First-principles data

Within r²SCAN+rVV10, NO on Si(110) whose top Si atoms each carry one H (0.80 intact molecules per nm²) (remark: at best metastable, as a reacted form is lower in r2SCAN+rVV10) is found to have a shortest nonbonded distance from adsorbate N to surface H of 2.63 Å and a largest change in N-O bond length on adsorption of 0.001 Å.
Within CCSD(T) with measured sublimation enthalpies, the reaction Ni(Me-amd)2(g) + 3/5 Si2H6(g) → Ni(s) + 6/5 [CH3][N]1[SiH]2[N]([CH3])[C]12[CH3](g) + 4/5 C2H6(g) + 8/5 CH2NH(g) (Me-amd: N,N'-dimethylacetamidinate) is found to have a reaction enthalpy at 298 K of 0.66 eV.
Within r²SCAN, β-Ga2O3 (C2/m) with P on 4.17% of the Ga sites (1.6×10²¹ cm⁻³) (periodic array of neutral dopants, site beside 4 O, at the undoped r2SCAN lattice, site symmetry m, no spin-orbit coupling) (remark: not checked against measurements; another form is close in energy, and other methods may prefer it) is found to have a computed mean energy of the P s level in the gap (above the valence band edge) of 2.43 eV, a computed bottom of the P s level in the gap (above the valence band edge) of 2.19 eV, a computed top of the P s level in the gap (above the valence band edge) of 2.50 eV, a filling of the P s level in the gap of 100 % and a share on P of the P s level in the gap of 33 %.
Within PBEsol on HSE06 geometries, an O vacancy with added H (charge +3; 1.0 Å into the amorphous HfO2 from the interface; nearest its centre are H at 0.0 Å, O at 1.0 Å and O at 1.7 Å) in a stack of amorphous HfO2 film on amorphous InGaZn4O7 (remark: atoms' shifts narrowly missed their lab check; one small model of the interface; includes a wider rearrangement of the stack; atoms move off their sites; the passivant doesn't stay bonded at the defect) is found to have an initial-state O 1s binding-energy shift caused by the defect (one atom 1.0 Å from the defect's centre) of 1.37 eV, an initial-state O 1s binding-energy shift caused by the defect (one atom 1.7 Å from the defect's centre) of 0.48 eV, an initial-state Hf 4f binding-energy shift caused by the defect (one atom 2.5 Å from the defect's centre) of 0.23 eV, an initial-state O 1s binding-energy shift caused by the defect (one atom 2.5 Å from the defect's centre) of 0.43 eV, an initial-state Zn 2p binding-energy shift caused by the defect (one atom 2.5 Å from the defect's centre) of 0.56 eV and an initial-state O 1s binding-energy shift caused by the defect (one atom 2.6 Å from the defect's centre) of 0.47 eV.
Within DD-PBE0 + transition-state theory with r²SCAN prefactors, interstitial Cl in amorphous In-Ga-Zn oxide (In:Ga:Zn = 2:1:2) (mean over sites) (remark: a learned potential made the glass; not checked against measurements; a lower hop is often missed; one hop doesn't show how mobile it is) is found to have a log10 of the lowest-barrier hop's rate per second (charge -1, Cl moves to another place, at 100 °C) of -5.1, a log10 of the lowest-barrier hop's rate per second (charge -1, Cl moves to another place, at 250 °C) of 0.1 and a log10 of the lowest-barrier hop's rate per second (charge -1, Cl moves to another place, at 400 °C) of 3.0.
Interstitial Ag in α-quartz GeO2 (space group P3121) (in the lowest form on its migration path) was studied in HSE (remark: not checked against measurements), where its lowest principal value of the elastic dipole (positive if it expands the crystal) (charge +1, Fermi level at the valence band top) equals 1.1 eV, its middle principal value of the elastic dipole (positive if it expands the crystal) (charge +1, Fermi level at the valence band top) equals 2.6 eV and its highest principal value of the elastic dipole (positive if it expands the crystal) (charge +1, Fermi level at the valence band top) equals 7.2 eV.
Within ωB97M-V/SMD//B3LYP-D4 with no outer waters, the aqueous conversion of [InBr2(H2O)4]⁺ (octahedral, singlet) to [InBr2(H2O)5]⁺ (pentagonal bipyramidal, singlet) (any H2O consumed or released counted as liquid water) (remark: not checked against measurements) is found to have a standard Gibbs energy change at 25 °C of 24.2 kJ/mol.
Within DD-r²SCAN + one-dimensional multiphonon theory with HSE06 coupling, a vacancy–Cu defect pair (VO–CuZn) in wurtzite ZnO (spin magnetic moments of 1 and 0 μB in charge states 0 and -1, respectively) (remark: one charge is never the lowest (negative U); the carrier changes its orbital on the way; from an extrapolated curve; other routes probably dominate; such values missed their lab check badly, and real capture can be far faster) is found to have a direct multiphonon capture cross-section at 300 K (hole capture at charge -1) of 7e-20 cm².
Ta on Hf's site next to Zr on Hf's site in HfO2 (space group Pca21) (charge -1, spin 1, about C1 symmetry, nucleus: Hf with 7 O at 2.05 to 2.23 Å, 3.42 Å from the atom with the most spin) was studied in r²SCAN on HSE06 geometries (remark: the electron may be partly the host's own), where its net spin on the atom (in its Voronoi cell) equals 0.014 electrons.
the aqueous oxidation of the Si-B bond of Si(OH)3-BH3⁻ (a cluster model of boron-doped silicon) by HO2⁻ (microsolvated by 3 additional waters, 1 mol/L etchant, concerted oxidation) was studied in LC-ωPBE-D3(BJ)/SMD//B3LYP-D4 (remark: this method missed its lab check; continuum solvation is poor at so high a charge), where its Gibbs energy of the reactant complex relative to the separated reactants (25 °C) equals 17.8 kJ/mol, its Gibbs energy of the transition state relative to the separated reactants (Si-O forms, B-O forms, Si-B breaks, O-O breaks and H transfer, 25 °C) equals 107.8 kJ/mol and its Gibbs energy of the product complex relative to the separated reactants (25 °C) equals -475.3 kJ/mol.
A Zn atom (bonded to 4 O; 3.53 Å from the defect) at an O vacancy holding two H (charge 0; as two H on metals; the missing O was bonded to 4 In; nearest metals In at 2.2 Å, In at 2.3 Å, In at 2.4 Å, In at 2.8 Å and Zn at 3.0 Å) in amorphous In-Ga-Zn-O (In:Ga:Zn = 2:1:3) was studied in HSE06 on r²SCAN geometries (remark: such values missed their lab check; a learned potential made the glass), where its quadrupole coupling C_Q of ⁶⁷Zn equals 10.7 MHz.
Within r²SCAN ΔSCF on HSE06 geometries, a Hf atom (bonded to 1 H at 2.02 Å and 7 O at 2.07 to 2.29 Å; bonded to the added H; 3.7 Å into the orthorhombic Hf0.5Zr0.5O2 from the interface) at interstitial H (charge -1; 4.2 Å into the orthorhombic Hf0.5Zr0.5O2 from the interface) in a stack of orthorhombic Hf0.5Zr0.5O2(100) slab supported on non-crystalline SiO2 (remark: atoms' shifts narrowly missed their lab check; one small model of the interface; the alloy is an ordered stand-in; the frozen core made Hf's shifts 21% too large in test molecules) is found to have a core-level Hf 4f binding-energy shift (relative to the same atom without the defect) of -0.29 eV.
Within ωB97M-V/SMD//B3LYP-D4, the aqueous cleavage of the Si-N bond of Si(OPO(OH)2)(OH)2-NHSiH3 (a cluster model of nitride in phosphoric acid) by two HF (explicit solvation by 3 extra waters, 1 molar etchant in preassociated form, associative channel) (remark: this method missed its lab check; ωB97M-V's Si-N barriers are far below those from measured etch rates) is found to have a Gibbs energy barrier at 25 °C (largest rise from the reactants or any minimum reached first) of 29.3 kJ/mol and a log10 of the Eyring rate per bond in s⁻¹ (25 °C, 1 mol/L of preassociated etchant) of 7.7.
Within r²SCAN, an O atom (bonded to 2 In and 1 Ga; to 3 In and 1 Ga without the defect; 2.68 Å from the defect) at an O vacancy holding two H (charge +2; as one H on metal and a hydroxyl; the missing O was bonded to 1 In, 2 Ga and 1 Zn; nearest metals Ga at 1.7 Å, Zn at 2.0 Å, In at 2.2 Å, Ga at 2.9 Å and In at 3.8 Å) in amorphous In-Ga-Zn-O (In:Ga:Zn = 2:1:1) (remark: such values missed their lab check; a learned potential made the glass) is found to have a quadrupole coupling C_Q of ¹⁷O of 4.56 MHz and a field-gradient asymmetry η of 0.55.
the reaction Al(hfac)* → Al* + hfac* on Al/Cu-terminated θ-CuAl2(101) (hfac: hexafluoroacetylacetonate) was studied in harmonic transition-state theory on rev-vdW-DF2 (remark: this method missed its lab check on barriers; the surface itself rearranges; a much lower path may exist), where its log10 of the backward rate constant in s⁻¹ (300 °C, per site at unit coverages) equals 6.8.
Within PBEsol on r²SCAN geometries, an additional rhodium atom in the amorphous MgAl2O4 matrix (charge +2, Fermi level at the gap centre, ⟨lowest-energy site⟩ averaged over the simulation cells) (remark: not checked against measurements; a learned potential made the glass) is found to have a solution energy (against bulk Rh) of 3.71 eV and a solution energy (against a free Rh atom) of -2.97 eV.